Relaxed structures from a DFT study of Si on Hf's site near the interface of amorphous HfO2 on amorphous SiO2

They can include metastable forms and reference structures, such as a clean host or a free molecule. Learned potentials proposed many of the starting structures, and made any amorphous part.

A periodic cell (Hf39O150Si36, charge -1, net moment 1 μB), relaxed in r2SCAN:
225
Lattice="11 0 0 0 11 0 0 0 24.3671" pbc="T T T"
O 6.999 3.638 0.028
Si 3.549 0.581 0.239
Si 8.034 2.389 0.172
Hf 7.804 7.302 0.244
O 1.356 3.277 0.52
O 0.814 8.878 0.516
O 2.036 0.389 0.886
Hf 4.148 7.429 0.865
O 7.137 1.252 0.986
O 9.351 2.837 1.053
Hf 10.715 4.614 1.154
O 6.033 7.891 1.226
Hf 0.139 10.571 1.334
O 8.911 8.659 1.372
O 8.604 5.832 1.5
Hf 7.457 10.168 1.569
O 4.179 1.008 1.69
O 9.233 0.121 1.978
O 3.173 8.94 2.098
Hf 2.333 2.207 2.231
O 0.605 5.998 2.27
O 3.36 6.47 2.468
O 0.333 1.423 2.731
O 4.243 3.328 2.66
Hf 5.765 1.95 2.805
O 0.251 9.196 2.938
O 5.841 10.776 2.916
O 7.467 3.018 2.987
Hf 9.33 1.91 3.062
O 9.879 4.146 3.204
Hf 7.962 5 3.242
Hf 1.745 7.697 3.196
O 1.553 3.678 3.336
O 7.584 9.127 3.336
Hf 9.427 8.316 3.351
Hf 3.775 10.303 3.426
O 6.035 5.478 3.696
Hf 4.056 5.081 3.751
O 2.693 0.887 3.864
O 8.195 0.611 4.276
Hf 0.422 5.084 4.34
O 8.421 6.689 4.347
O 10.958 7.187 4.42
O 2.724 8.764 4.621
O 5.502 1.68 4.728
O 2.231 6.021 4.673
Hf 1.215 2.029 4.876
Hf 6.697 10.081 4.863
O 10.042 2.288 5.087
O 4.71 10.129 5.18
O 9.317 9.146 5.271
O 3.862 3.832 5.357
O 0.342 0.177 5.535
O 7.722 4.429 5.497
O 6.188 8.154 5.468
O 4.532 6.25 5.614
Hf 6.601 6.206 5.737
O 1.288 3.884 5.829
Hf 9.262 0.338 5.984
O 10.219 5.345 6.045
Hf 9.855 7.356 6.192
Hf 4.159 8.341 6.156
Hf 4.496 2.182 6.373
O 2.471 1.615 6.578
Hf 9.198 3.599 6.567
Hf 2.758 5.146 6.607
O 7.362 10.64 6.678
O 8.438 1.819 7.102
O 8.095 6.832 7.086
O 0.498 8.078 7.133
Hf 0.922 10.114 7.07
O 2.839 9.695 7.364
O 4.94 0.527 7.532
O 3.203 7.004 7.498
O 5.965 2.865 7.622
O 9.903 10.318 7.674
O 5.129 8.731 7.914
O 0.03 3.048 8.003
O 3.454 3.667 7.961
O 1.269 5.524 8.046
O 5.874 5.75 8.065
Hf 6.836 0.956 8.202
Hf 1.856 2.224 8.446
O 8.84 4.243 8.462
O 0.954 0.422 8.6
Hf 1.682 7.441 8.793
Hf 7.822 6.015 8.945
Hf 4.063 10.325 8.952
Hf 10.85 4.625 9.242
Hf 5.147 3.985 9.252
O 9.808 6.476 9.305
Hf 4.923 7.345 9.339
O 3.35 1.26 9.487
O 8.47 1.089 9.614
O 0.439 8.933 9.645
O 6.142 10.432 9.589
O 3.21 8.474 9.681
Hf 10.17 10.738 9.657
O 6.955 7.559 9.835
O 3.845 5.753 9.938
O 5.989 2.175 10.067
O 6.917 4.594 10.188
O 1.418 3.533 10.265
O 1.105 6.28 10.511
Hf 8 2.864 10.568
O 9.077 9.254 10.629
O 9.858 3.674 10.886
Hf 10.424 7.658 10.926
O 10.896 0.892 11.039
O 4.016 3.617 11.021
Hf 7.081 9.336 10.986
O 5.144 8.312 11.298
O 3.907 10.562 11.257
Hf 4.213 1.647 11.374
Hf 2.608 5.048 11.429
Hf 0.302 2.585 11.856
O 8.995 6.632 11.961
Si 4.189 9.283 12.2
O 7.344 10.857 12.186
O 2.386 1.86 12.331
O 7.869 2.397 12.436
O 0.358 7.928 12.611
O 5.431 1.549 12.905
O 1.01 4.33 12.959
O 3.475 5.892 12.996
O 7.265 8.205 13.012
O 2.938 8.668 13.022
Si 6.993 1.166 13.051
Si 8.401 7.061 13.374
O 5.203 9.732 13.421
O 0.316 1.868 13.736
Si 1.848 1.402 13.824
O 1.984 10.832 14.003
O 7.702 5.877 14.217
Si 0.061 7.617 14.155
Si 6.149 8.66 14.163
O 9.621 4.156 14.28
Si 0.223 4.557 14.403
Si 4.302 6.031 14.367
O 5.341 7.296 14.419
O 9.459 7.814 14.357
Si 2.325 9.327 14.387
O 7.396 0.91 14.596
O 5.048 4.603 14.603
O 0.415 6.136 14.649
O 2.777 2.155 14.891
O 0.998 8.633 14.979
Si 8.39 4.757 15.175
O 7.008 9.373 15.334
O 3.412 9.295 15.584
O 3.429 6.281 15.729
O 7.196 3.808 15.77
O 0.697 3.863 15.782
Si 7.604 10.852 15.776
Si 5.575 3.908 15.977
O 4.911 2.454 16.289
O 9.15 10.918 16.278
Si 3.361 1.992 16.386
O 9.125 5.433 16.445
O 3.045 0.503 16.904
O 0.257 1.44 16.866
O 6.754 0.288 17.072
Si 0.858 2.955 17.102
Si 3.312 9.93 17.07
O 5.03 4.835 17.213
Si 4.141 6.207 17.194
O 2.459 2.918 17.368
Si 9.948 0.679 17.475
O 5.223 7.381 17.457
O 4.691 9.855 17.828
Si 8.866 5.746 18.003
O 2.285 9.057 17.964
O 9.1 1.853 18.237
O 7.51 6.542 18.16
Si 6.114 10.395 18.238
O 3.011 6.46 18.324
O 0.115 3.519 18.432
O 6.974 9.054 18.539
O 10.083 6.626 18.56
Si 6.371 7.548 18.592
O 10.28 10.601 18.634
O 8.665 4.371 18.818
Si 2.512 7.85 19.044
Si 9.661 3.139 19.066
O 5.92 0.3 19.539
O 1.146 7.54 19.779
Si 10.587 7.252 19.958
O 5.855 7.172 20.079
O 3.563 8.356 20.173
Si 9.81 10.251 20.154
O 9.848 8.65 20.306
O 8.303 10.733 20.482
Si 6.948 0.561 20.738
O 9.706 2.888 20.675
O 7.232 2.137 20.785
Si 4.662 7.605 21.1
O 10.772 0.046 21.169
O 10.3 6.194 21.152
Si 8.394 2.867 21.633
O 3.957 6.303 21.736
O 7.85 4.334 22.014
O 6.212 0.14 22.101
O 5.31 8.631 22.187
O 5.205 4.159 22.523
Si 0.497 0.303 22.589
O 1.109 1.834 22.569
O 2.562 4.151 22.63
O 0.788 7.578 22.649
Si 10.459 6.649 22.717
O 1.668 10.152 22.695
Si 3.898 5.093 22.823
O 8.574 2.041 23.035
Si 5.774 9.922 23.039
Si 6.655 4.586 23.095
O 9.159 7.446 23.193
Si 2.051 2.836 23.421
O 6.654 6.115 23.514
Si 1.594 8.701 23.489
O 10.662 5.383 23.743
O 3.406 1.956 23.761
O 3.089 8.203 23.761
O 10.554 0.15 23.88
O 7.039 9.553 23.996
O 4.529 10.492 23.957
O 3.971 5.649 24.325

A periodic cell (Hf39O150Si36, charge +2), relaxed in r2SCAN:
225
Lattice="11 0 0 0 11 0 0 0 24.3671" pbc="T T T"
O 6.955 3.613 0.015
Si 7.991 2.366 0.151
Hf 7.754 7.289 0.241
Si 3.507 0.547 0.26
O 1.261 3.304 0.54
O 0.76 8.865 0.495
O 1.996 0.35 0.907
Hf 4.128 7.396 0.885
O 7.089 1.235 0.983
O 9.298 2.822 1.05
Hf 10.535 4.661 1.115
O 6.015 7.807 1.258
O 8.89 8.632 1.372
Hf 0.084 10.586 1.35
O 8.613 5.791 1.487
Hf 7.424 10.17 1.574
O 4.112 0.95 1.74
O 9.194 0.12 1.968
Hf 2.305 2.243 2.103
O 3.177 8.943 2.113
O 0.602 5.87 2.288
O 3.334 6.455 2.483
O 4.19 3.323 2.603
O 0.312 1.395 2.672
Hf 5.734 1.947 2.785
O 0.25 9.171 2.917
O 5.813 10.763 2.912
O 7.441 2.995 3.001
Hf 9.309 1.9 3.063
O 9.85 4.101 3.211
Hf 1.741 7.678 3.235
Hf 7.928 4.98 3.274
O 7.58 9.128 3.339
Hf 9.413 8.302 3.359
Hf 3.724 10.336 3.422
O 1.58 3.467 3.488
O 6.013 5.458 3.712
O 2.597 0.961 3.81
Hf 4.046 5.058 3.757
O 8.194 0.598 4.287
Hf 0.398 5.035 4.306
O 8.42 6.681 4.331
O 10.96 7.148 4.39
O 2.697 8.752 4.63
O 5.452 1.679 4.703
O 2.21 5.955 4.671
Hf 6.662 10.078 4.859
Hf 1.214 1.907 5.015
O 10.096 2.258 5.081
O 4.666 10.143 5.171
O 9.335 9.119 5.278
O 3.827 3.813 5.359
O 7.72 4.43 5.48
O 6.159 8.152 5.469
O 0.353 0.112 5.621
O 4.504 6.243 5.619
O 1.274 3.84 5.846
Hf 6.58 6.203 5.779
Hf 9.25 0.287 6.001
O 10.235 5.299 5.997
Hf 9.869 7.321 6.186
Hf 4.139 8.351 6.173
Hf 4.501 2.177 6.391
O 2.466 1.592 6.609
Hf 9.181 3.573 6.568
Hf 2.792 5.159 6.635
O 7.338 10.626 6.67
O 8.447 1.792 7.096
O 8.113 6.818 7.074
O 0.502 8.026 7.128
Hf 0.879 10.059 7.209
O 2.818 9.695 7.4
O 4.938 0.519 7.54
O 3.217 6.998 7.515
O 5.977 2.85 7.615
O 9.849 10.305 7.718
O 0.069 3.078 7.879
O 5.122 8.731 7.919
O 3.467 3.646 7.951
O 1.285 5.5 8.021
O 5.899 5.747 8.027
Hf 6.838 0.948 8.228
O 8.868 4.241 8.439
Hf 1.88 2.219 8.535
O 0.895 0.469 8.657
Hf 1.692 7.412 8.819
Hf 7.84 6.023 8.952
Hf 4.084 10.296 8.99
Hf 10.851 4.629 9.236
Hf 5.154 3.978 9.274
O 9.837 6.473 9.269
Hf 4.933 7.327 9.35
O 3.373 1.24 9.485
O 8.474 1.114 9.622
O 0.451 8.935 9.587
O 6.158 10.425 9.591
O 3.216 8.451 9.691
Hf 10.12 10.768 9.715
O 6.966 7.566 9.812
O 3.866 5.726 9.931
O 5.994 2.173 10.065
O 1.4 3.488 10.233
O 6.925 4.598 10.175
O 1.106 6.237 10.493
Hf 7.992 2.87 10.608
O 9.084 9.25 10.65
O 9.864 3.669 10.859
Hf 10.425 7.66 10.916
O 4.007 3.594 11.015
Hf 7.083 9.32 11.025
O 10.86 0.876 11.113
O 5.149 8.297 11.283
O 3.923 10.546 11.252
Hf 4.21 1.629 11.417
Hf 2.618 5.03 11.467
Hf 0.288 2.582 11.898
O 8.984 6.625 11.894
Si 4.198 9.261 12.205
O 7.359 10.882 12.159
O 2.375 1.855 12.328
O 7.872 2.412 12.468
O 0.377 7.883 12.583
O 5.441 1.545 12.916
O 1.048 4.325 12.951
O 3.506 5.885 12.986
O 7.277 8.189 12.994
O 2.946 8.65 13.014
Si 7.006 1.163 13.072
Si 8.406 7.025 13.332
O 5.236 9.712 13.399
Si 1.861 1.392 13.84
O 0.33 1.875 13.766
O 2 10.821 13.97
O 7.71 5.824 14.146
Si 0.075 7.595 14.138
Si 6.171 8.642 14.167
O 9.663 4.152 14.258
O 9.469 7.764 14.311
Si 0.261 4.552 14.417
Si 4.33 6.012 14.37
O 5.366 7.279 14.415
Si 2.325 9.317 14.377
O 7.408 0.884 14.602
O 5.067 4.58 14.589
O 0.466 6.129 14.643
O 2.81 2.134 14.888
O 0.983 8.641 14.95
Si 8.407 4.736 15.139
O 7.037 9.351 15.328
O 3.413 9.278 15.568
O 7.224 3.78 15.736
O 3.451 6.262 15.725
O 0.73 3.859 15.792
Si 7.631 10.828 15.784
Si 5.606 3.882 15.96
O 4.949 2.428 16.274
O 9.179 10.903 16.266
Si 3.399 1.973 16.388
O 9.113 5.449 16.404
O 0.295 1.429 16.849
O 3.089 0.485 16.907
O 6.778 0.257 17.08
Si 0.898 2.938 17.108
Si 3.325 9.907 17.057
O 5.059 4.808 17.199
Si 4.163 6.174 17.188
O 2.501 2.905 17.364
Si 9.984 0.669 17.454
O 5.259 7.341 17.454
O 4.715 9.791 17.797
Si 8.886 5.73 17.972
O 2.289 9.042 17.95
O 9.132 1.837 18.223
O 7.525 6.503 18.202
Si 6.126 10.357 18.233
O 3.042 6.452 18.323
O 0.162 3.489 18.447
O 10.105 6.63 18.504
O 6.996 9.025 18.547
Si 6.393 7.522 18.604
O 10.317 10.592 18.617
O 8.717 4.357 18.791
Si 2.52 7.84 19.026
Si 9.696 3.118 19.054
O 5.905 0.25 19.54
O 1.162 7.509 19.78
Si 10.591 7.257 19.9
O 5.852 7.168 20.092
Si 9.822 10.25 20.123
O 3.557 8.358 20.168
O 9.863 8.648 20.281
O 8.319 10.733 20.461
Si 6.949 0.535 20.716
O 9.702 2.865 20.671
O 7.21 2.114 20.777
O 10.277 6.202 21.108
Si 4.646 7.595 21.088
O 10.783 0.034 21.16
Si 8.382 2.84 21.61
O 3.923 6.302 21.732
O 7.836 4.307 22.006
O 6.238 0.101 22.097
O 5.258 8.6 22.223
O 5.173 4.143 22.509
Si 0.488 0.304 22.573
O 1.111 1.83 22.594
O 0.682 7.657 22.631
O 2.527 4.161 22.65
Si 10.388 6.666 22.66
O 1.686 10.177 22.714
Si 3.879 5.088 22.803
O 8.555 2.02 23.028
Si 5.748 9.906 23.025
Si 6.632 4.551 23.069
O 9.079 7.464 23.136
Si 1.987 2.875 23.448
O 6.653 6.086 23.498
Si 1.561 8.723 23.467
O 10.602 5.425 23.703
O 3.023 8.174 23.793
O 10.544 0.12 23.869
O 4.492 10.517 23.922
O 3.321 2.042 23.993
O 6.972 9.512 24.035
O 3.969 5.648 24.313

A periodic cell (Hf39O150Si36, charge -2), relaxed in r2SCAN:
225
Lattice="11 0 0 0 11 0 0 0 24.3671" pbc="T T T"
O 7.164 3.815 0.059
Si 8.126 2.505 0.205
Hf 7.716 7.479 0.152
Si 3.558 0.582 0.326
O 1.419 3.154 0.403
O 0.887 8.874 0.455
Hf 4.061 7.423 0.85
O 2.054 0.375 0.949
O 7.193 1.369 0.969
O 9.456 2.935 1.069
O 9.07 8.843 1.097
Hf 0.019 4.487 1.248
O 5.917 7.815 1.152
Hf 0.179 10.547 1.27
Hf 7.643 10.297 1.571
O 8.405 6.312 1.744
O 4.231 0.986 1.761
O 9.34 0.29 1.887
O 3.188 8.988 2.122
O 0.181 6.358 2.316
Hf 2.349 2.318 2.374
O 3.243 6.501 2.456
O 4.257 3.359 2.703
O 1.476 4.211 2.714
O 0.358 1.574 2.827
Hf 5.808 1.958 2.83
Hf 9.532 7.879 2.885
O 0.189 9.18 2.857
O 6.013 10.771 2.92
O 7.48 3.065 2.985
Hf 9.371 1.981 3.091
O 7.801 8.998 3.148
O 9.851 4.202 3.212
Hf 1.748 7.824 3.239
Hf 7.901 5.061 3.284
Hf 3.883 10.34 3.425
Hf 3.986 5.112 3.726
O 5.98 5.489 3.761
O 2.678 0.786 3.906
O 8.243 0.586 4.207
Hf 0.343 5.233 4.293
O 8.533 6.66 4.377
O 10.999 7.342 4.514
O 5.433 1.726 4.717
O 2.188 6.078 4.669
O 2.745 8.828 4.658
Hf 6.923 9.844 4.784
Hf 1.204 1.945 4.925
O 10.031 2.281 5.122
O 4.891 10.036 5.123
O 3.888 3.902 5.399
O 8.998 9.195 5.426
O 0.283 0.037 5.506
O 7.704 4.415 5.492
O 6.232 8.016 5.47
O 1.273 3.891 5.563
O 4.437 6.289 5.623
Hf 6.499 6.087 5.862
Hf 9.225 0.338 5.978
O 10.211 5.371 6.042
Hf 9.724 7.454 6.103
Hf 4.18 8.368 6.139
Hf 4.467 2.206 6.367
Hf 9.23 3.618 6.55
O 2.459 1.619 6.608
Hf 2.716 5.181 6.568
O 7.287 10.696 6.624
O 8.414 1.846 7.103
O 8.056 6.759 7.107
Hf 0.881 10.101 7.091
O 0.408 8.099 7.159
O 2.814 9.693 7.365
O 4.895 0.535 7.527
O 3.194 7.002 7.529
O 5.929 2.867 7.637
O 9.868 10.373 7.712
O 5.118 8.736 7.913
O 0.059 3.088 7.951
O 3.397 3.69 7.967
O 1.231 5.537 8.017
O 5.833 5.726 8.034
Hf 6.817 0.942 8.15
Hf 1.843 2.216 8.474
O 8.839 4.227 8.477
O 0.935 0.428 8.631
Hf 1.637 7.451 8.759
Hf 4.041 10.332 8.939
Hf 7.812 6 8.958
Hf 10.834 4.632 9.237
Hf 5.099 3.966 9.259
Hf 4.875 7.344 9.327
O 9.774 6.462 9.362
O 3.345 1.267 9.505
O 8.434 1.082 9.613
O 6.123 10.43 9.577
O 3.179 8.475 9.683
O 0.412 8.94 9.679
Hf 10.142 10.733 9.677
O 6.912 7.547 9.828
O 3.841 5.74 9.963
O 5.947 2.179 10.1
O 6.876 4.584 10.174
O 1.387 3.532 10.276
Hf 7.975 2.855 10.542
O 1.092 6.277 10.494
O 9.05 9.238 10.647
O 9.835 3.67 10.887
Hf 10.412 7.652 10.943
O 3.97 3.61 11.046
Hf 7.049 9.329 10.966
O 10.854 0.894 11.068
O 5.118 8.309 11.306
O 3.889 10.564 11.27
Hf 4.206 1.643 11.386
Hf 2.584 5.053 11.434
Hf 0.272 2.588 11.864
O 8.981 6.625 11.989
Si 4.168 9.283 12.207
O 7.301 10.841 12.185
O 2.36 1.84 12.339
O 7.858 2.38 12.418
O 0.363 7.871 12.634
O 5.416 1.553 12.93
Si 6.977 1.16 13.044
O 0.986 4.33 12.974
O 3.445 5.89 13.017
O 7.25 8.203 13.027
O 2.92 8.672 13.038
Si 8.387 7.066 13.395
O 5.177 9.729 13.435
Si 1.822 1.39 13.829
O 0.294 1.871 13.752
O 1.94 10.82 14.037
Si 0.055 7.588 14.178
Si 6.129 8.658 14.166
O 9.597 4.148 14.293
O 7.689 5.886 14.251
Si 0.202 4.536 14.419
Si 4.283 6.03 14.379
O 5.323 7.294 14.425
O 9.454 7.813 14.375
Si 2.311 9.319 14.409
O 7.393 0.905 14.59
O 5.033 4.601 14.613
O 0.392 6.11 14.699
O 2.764 2.13 14.898
O 0.994 8.604 15.001
Si 8.377 4.756 15.194
O 6.983 9.373 15.342
O 3.402 9.289 15.605
O 0.67 3.815 15.787
O 7.184 3.801 15.778
O 3.427 6.279 15.753
Si 7.589 10.85 15.772
Si 5.564 3.903 15.982
O 4.9 2.449 16.291
O 9.138 10.904 16.265
Si 3.354 1.976 16.39
O 9.116 5.418 16.468
O 3.059 0.491 16.926
O 0.257 1.385 16.9
O 6.748 0.295 17.075
Si 0.843 2.912 17.108
Si 3.323 9.917 17.095
O 5.03 4.825 17.226
Si 4.154 6.205 17.211
O 2.446 2.897 17.371
Si 9.934 0.623 17.489
O 5.249 7.37 17.462
O 4.706 9.846 17.851
Si 8.866 5.705 18.035
O 2.304 9.048 17.999
O 7.525 6.525 18.202
Si 6.133 10.393 18.25
O 9.101 1.798 18.264
O 0.101 3.49 18.428
O 3.038 6.457 18.352
O 7.006 9.052 18.515
O 10.096 6.545 18.617
Si 6.392 7.55 18.602
O 10.21 10.501 18.619
O 8.64 4.311 18.811
Si 9.657 3.098 19.073
Si 2.524 7.838 19.08
O 5.957 0.279 19.565
O 1.148 7.515 19.784
Si 10.606 7.176 20.017
O 5.874 7.208 20.09
O 3.563 8.338 20.22
Si 9.795 10.172 20.165
O 9.839 8.571 20.343
O 8.299 10.656 20.555
O 9.736 2.867 20.679
Si 6.964 0.528 20.79
O 7.281 2.097 20.818
O 10.8 0.004 21.102
Si 4.686 7.602 21.136
O 10.371 6.092 21.195
Si 8.431 2.871 21.646
O 4.029 6.263 21.74
O 7.89 4.351 21.965
O 6.189 0.151 22.144
O 5.34 8.648 22.201
O 1.222 1.778 22.434
Si 0.563 0.277 22.505
O 2.666 4.073 22.568
O 5.292 4.14 22.574
O 0.793 7.566 22.604
O 1.715 10.114 22.6
Si 3.958 5.049 22.831
Si 10.535 6.548 22.775
O 8.629 2.101 23.068
Si 6.739 4.658 23.078
Si 5.739 9.938 23.092
O 9.192 7.277 23.22
Si 2.145 2.75 23.35
O 6.679 6.204 23.4
Si 1.627 8.684 23.413
O 3.484 1.869 23.723
O 3.116 8.172 23.66
O 10.63 0.147 23.801
O 10.848 5.353 23.841
O 7.029 9.579 24.034
O 4.513 10.455 24.036
O 3.957 5.614 24.33

A periodic cell (Hf39O150Si36), relaxed in r2SCAN:
225
Lattice="11 0 0 0 11 0 0 0 24.3671" pbc="T T T"
Si 5.142 1.266 0.069
Hf 7.916 7.409 0.19
O 6.651 1.948 0.31
O 2.14 2.751 0.275
O 0.76 8.925 0.456
O 9.149 3.037 0.984
Hf 10.121 5.033 1.027
Hf 4.252 7.434 1.052
O 6.185 8.039 1.202
Hf 0.008 10.6 1.284
O 4.325 1.424 1.443
O 8.991 8.753 1.416
Hf 7.334 10.075 1.535
O 8.903 0.352 1.609
O 1.977 0.062 1.807
O 8.406 6.059 1.756
Hf 2.296 2.098 2.107
O 0.473 5.921 2.167
O 3.204 6.234 2.326
O 0.118 1.454 2.536
O 3.115 8.646 2.501
O 6.063 0.11 2.726
O 4.084 3.389 2.813
Hf 9.249 1.99 2.924
O 7.262 3.064 2.951
O 0.262 9.178 2.97
Hf 5.559 2.04 3.084
O 9.696 4.205 3.136
Hf 1.563 7.391 3.147
O 1.43 3.437 3.438
Hf 7.775 5.006 3.443
Hf 9.35 8.3 3.397
O 7.535 9.245 3.405
Hf 2.547 10.19 3.619
O 5.887 5.62 3.714
Hf 3.933 5.1 3.813
O 2.724 1.198 4.036
O 8.283 0.687 4.182
Hf 0.285 4.895 4.335
O 10.75 6.976 4.308
O 8.225 6.787 4.501
O 2.092 5.962 4.598
O 4.273 9.982 4.72
Hf 6.314 10.285 4.707
O 5.501 1.467 4.969
O 1.99 8.762 5.014
Hf 1.226 2.078 5.116
O 10.094 2.467 5.051
O 9.547 9.114 5.268
O 0.342 0.2 5.397
O 3.881 3.832 5.447
O 5.996 8.304 5.448
O 7.562 4.461 5.506
O 4.374 6.338 5.624
Hf 6.455 6.395 5.793
Hf 9.205 0.253 5.871
O 1.257 3.952 5.891
O 10.108 5.247 6.048
Hf 3.967 8.398 6.139
Hf 9.735 7.234 6.187
O 7.268 10.606 6.469
Hf 4.375 2.189 6.551
Hf 9.04 3.543 6.562
Hf 2.73 5.106 6.728
Hf 0.853 9.789 6.734
O 2.372 1.68 6.765
O 8.416 1.71 7.035
O 7.997 6.86 7.139
O 0.36 7.861 7.2
O 2.75 9.673 7.345
O 4.884 0.408 7.47
O 3.088 6.998 7.521
O 9.821 10.188 7.572
O 5.95 2.757 7.72
O 5.023 8.677 7.862
O 10.959 2.972 7.991
O 3.469 3.686 8.019
Hf 6.805 0.825 8.118
O 1.231 5.46 8.133
O 5.801 5.74 8.077
O 0.916 0.129 8.303
O 8.754 4.173 8.456
Hf 1.583 1.938 8.718
Hf 1.62 7.389 8.87
Hf 7.761 5.963 8.98
Hf 3.985 10.283 8.956
Hf 10.785 4.555 9.232
Hf 5.082 3.955 9.323
Hf 4.877 7.326 9.338
O 9.737 6.389 9.365
O 3.317 1.196 9.496
O 6.099 10.366 9.53
Hf 10.201 10.64 9.47
O 8.429 1.009 9.555
O 3.163 8.466 9.694
O 0.387 8.876 9.668
O 6.912 7.525 9.835
O 3.812 5.747 9.987
O 5.923 2.123 10.149
O 6.874 4.551 10.21
O 1.373 3.55 10.286
O 0.213 1.116 10.429
Hf 7.939 2.782 10.515
O 1.068 6.29 10.596
O 9.053 9.244 10.59
O 9.8 3.595 10.869
Hf 10.365 7.631 10.967
Hf 7.065 9.315 10.961
O 3.964 3.578 11.057
O 5.128 8.287 11.295
O 3.897 10.533 11.273
Hf 4.238 1.605 11.412
Hf 2.565 5.025 11.464
Hf 0.267 2.544 11.811
O 8.995 6.601 12.049
Si 4.179 9.247 12.211
O 7.282 10.835 12.153
O 2.357 1.807 12.289
O 7.9 2.329 12.396
O 0.282 8.087 12.622
O 0.942 4.256 12.901
O 5.438 1.548 12.962
O 7.258 8.206 13.018
O 2.949 8.589 13.034
Si 7 1.139 13.053
O 3.423 5.821 13.06
Si 8.391 7.083 13.441
O 5.184 9.722 13.427
O 0.265 1.686 13.617
Si 1.83 1.315 13.769
O 2.024 10.758 13.973
Si 0.043 7.669 14.152
Si 6.131 8.65 14.165
O 9.599 4.177 14.325
Si 0.198 4.575 14.347
O 7.694 5.925 14.317
Si 4.298 6.007 14.4
O 5.317 7.287 14.396
O 9.45 7.85 14.415
Si 2.361 9.264 14.404
O 0.418 6.152 14.518
O 7.484 0.861 14.57
O 5.096 4.608 14.631
O 2.761 2.085 14.828
O 1.03 8.596 15.021
Si 8.414 4.813 15.257
O 7.003 9.35 15.335
O 3.458 9.246 15.591
O 0.769 3.847 15.658
O 3.463 6.261 15.786
Si 7.668 10.805 15.757
O 7.243 3.843 15.851
Si 5.613 3.901 16
O 4.962 2.424 16.208
O 9.225 10.801 16.246
Si 3.418 1.95 16.301
O 9.19 5.53 16.49
O 0.349 1.399 16.712
O 3.126 0.476 16.866
O 6.833 0.286 17.05
Si 0.942 2.918 16.959
Si 3.379 9.906 17.068
Si 4.201 6.184 17.238
O 2.531 2.903 17.266
O 5.043 4.784 17.256
Si 10.09 0.593 17.376
O 5.328 7.329 17.462
O 4.766 9.837 17.825
O 2.333 9.055 17.966
O 9.224 1.762 18.12
Si 8.94 5.723 18.077
Si 6.202 10.376 18.208
O 0.2 3.503 18.27
O 7.579 6.485 18.321
O 3.107 6.489 18.393
O 7.084 9.04 18.47
Si 6.453 7.553 18.607
O 10.531 10.569 18.558
O 8.73 4.259 18.709
O 10.134 6.54 18.776
Si 9.779 3.066 18.907
Si 2.583 7.886 19.078
O 6.06 0.248 19.542
O 1.25 7.529 19.868
O 5.921 7.304 20.117
Si 10.693 7.264 20.106
Si 10.061 10.299 20.099
O 3.631 8.495 20.158
O 8.562 10.857 20.31
O 9.998 8.704 20.377
O 9.896 2.84 20.514
Si 7.187 0.621 20.614
O 7.366 2.216 20.609
O 0.022 0.087 21.123
Si 4.73 7.79 21.105
Si 8.543 3.008 21.382
O 10.446 6.294 21.39
O 8.116 4.558 21.533
O 3.99 6.534 21.788
O 6.65 0.168 22.063
O 5.346 8.858 22.179
O 1.861 1.604 22.273
O 5.579 4.55 22.252
Si 0.92 0.271 22.465
O 3.045 4.107 22.568
Si 7.043 5.093 22.613
O 1.79 9.888 22.559
Si 4.194 5.249 22.762
O 8.64 2.335 22.863
Si 10.958 6.239 22.929
O 7.117 6.659 22.898
O 1.233 7.226 22.96
Si 6.251 9.915 22.965
Si 2.773 2.612 23.164
O 4.273 1.888 23.251
Si 1.753 8.638 23.603
O 0.141 4.798 23.658
O 0.069 0.401 23.835
O 7.549 9.333 23.757
O 7.489 4.384 24.041
O 9.768 6.703 24.006
O 3.275 8.404 24.085
Si 7.974 2.84 24.246
O 4.402 5.804 24.266
O 5.529 10.661 24.277
